We ran r²SCAN on La2IrAu3Al4 (P-4m2) and found that its plasma frequency ωp is 4.06 eV, its Fermi velocity vF (rms) is 5.07 ×10⁵ m/s, its resistivity–mean free path product (ρλ) is 15.7 ×10⁻¹⁶ Ω m², its minimum plasma frequency is 2.19 eV, its maximum plasma frequency is 4.72 eV and its resistivity scaling figure of merit ρλ for the best axis is 11.6 ×10⁻¹⁶ Ω m².